crystal & symmetry & functional & states at the Fermi level per eV per atom of its element (Co 3d) & states at the Fermi level per eV per atom of its element (Ni 3d) \\
\hline
CoNi5 & P-6m2 & r²SCAN & 0.78 & 1.19 \\